DFT results

Task: estimate the HISS result for AlGa4PSb4 [R3m] (remark: doubtful).
Answer: calculated smallest direct gap 0.237 eV